Simulation summary

[DFT-LDA] Y6As5S (No. 12), +3% biaxial strain parallel to (001): calculated E_gap = 0.0 eV